We ran r2SCAN+rVV10 on thallium silver protactinium sulfide (Tl2AgPaS4) (P2/m) and found that its per-atom electron population of the occupied Tl(6s) states is 1.8, its DOS-weighted average of E − E_VBM over occupied Tl 6s states is -4.70 eV, its per-atom electron population of the occupied Tl(6p) states is 1.0, its per-atom electron population of the occupied Ag(4d) states is 9.8, its DOS-weighted average of E − E_VBM over occupied Ag 4d states is -3.28 eV and its per-atom electron population of the occupied Pa(6d) states is 2.7. We ran r²SCAN on CrAu8Ga2 intermetallic (C2/m) and found that its per-atom electron population of the occupied Cr(3d) states is 5.0, its occupied Cr 3d band centre relative to EF is -1.50 eV, its per-atom electron population of the occupied Au(5d) states is 9.7, its occupied Au 5d band centre relative to EF is -4.78 eV, its per-atom electron population of the occupied Ga(4s) states is 1.4 and its occupied Ga 4s band centre relative to EF is -6.67 eV. When ordered Zr0.5Ti0.5O2 (P21/c) is calculated with r²SCAN, the per-atom electron population of the occupied Zr(4d) states is 1.7, the DOS-weighted average of E − E_VBM over occupied Zr 4d states is -3.65 eV, the per-atom electron population of the occupied Ti(3d) states is 1.9, the DOS-weighted average of E − E_VBM over occupied Ti 3d states is -3.41 eV, the per-atom electron population of the occupied O(2p) states is 4.9 and the DOS-weighted average of E − E_VBM over occupied O 2p states is -2.57 eV. When C13H15F5OZn (P-1) is calculated with r2SCAN+rVV10, the per-atom electron population of the occupied Zn(3d) states is 9.9, the DOS-weighted average of E − E_VBM over occupied Zn 3d states is -5.13 eV, the per-atom electron population of the occupied H(1s) states is 0.8, the DOS-weighted average of E − E_VBM over occupied H 1s states is -4.74 eV, the per-atom electron population of the occupied C(2p) states is 2.8 and the DOS-weighted average of E − E_VBM over occupied C 2p states is -4.41 eV. When Rb3K2IO6 (C2/m) is calculated with r²SCAN, the per-atom electron population of the occupied O(2p) states is 5.1 and the DOS-weighted average of E − E_VBM over occupied O 2p states is -1.54 eV. When strontium palladium germanide (Sr4Pd3Ge) (Pmm2) is calculated with r²SCAN, the per-atom electron population of the occupied Pd(4d) states is 9.6, the occupied Pd 4d band centre relative to EF is -2.62 eV, the per-atom electron population of the occupied Ge(4s) states is 1.7, the occupied Ge 4s band centre relative to EF is -8.24 eV, the per-atom electron population of the occupied Ge(4p) states is 3.7 and the occupied Ge 4p band centre relative to EF is -1.85 eV. When NiAuSn4 (P21/c) is calculated with r²SCAN, the per-atom electron population of the occupied Ni(3d) states is 8.9, the occupied Ni 3d band centre relative to EF is -2.23 eV, the per-atom electron population of the occupied Au(5d) states is 9.6, the occupied Au 5d band centre relative to EF is -4.71 eV, the per-atom electron population of the occupied Sn(5s) states is 1.6 and the occupied Sn 5s band centre relative to EF is -6.96 eV. We ran r²SCAN on CsNH2SO3 (P21/c) and found that its per-atom electron population of the occupied S(3p) states is 1.3, its DOS-weighted average of E − E_VBM over occupied S 3p states is -6.06 eV, its per-atom electron population of the occupied O(2p) states is 4.9 and its DOS-weighted average of E − E_VBM over occupied O 2p states is -2.53 eV. We ran r²SCAN on thulium rhodium germanide (Tm4Rh7Ge6) (Im-3m) and found that its per-atom electron population of the occupied Ge(4p) states is 2.8 and its occupied Ge 4p band centre relative to EF is -3.33 eV. We ran r²SCAN on calcium phosphide (CaP3) (P-1) and found that its per-atom electron population of the occupied P(3p) states is 3.7 and its occupied P 3p band centre relative to EF is -4.09 eV. We ran r2SCAN+rVV10 on sodium thallium scandium bromide (Na2TlScBr6) (R3) and found that its per-atom electron population of the occupied Tl(6s) states is 2.0, its DOS-weighted average of E − E_VBM over occupied Tl 6s states is -3.30 eV, its per-atom electron population of the occupied Tl(6p) states is 0.8, its per-atom electron population of the occupied Sc(3d) states is 1.5, its per-atom electron population of the occupied Br(4p) states is 5.5 and its DOS-weighted average of E − E_VBM over occupied Br 4p states is -1.67 eV. When ZrSiAs (Pnma) is calculated with r²SCAN, the per-atom electron population of the occupied Zr(4d) states is 3.1, the occupied Zr 4d band centre relative to EF is -2.49 eV, the per-atom electron population of the occupied Si(3p) states is 2.8, the per-atom electron population of the occupied As(4s) states is 1.6, the occupied As 4s band centre relative to EF is -11.15 eV and the per-atom electron population of the occupied As(4p) states is 3.6.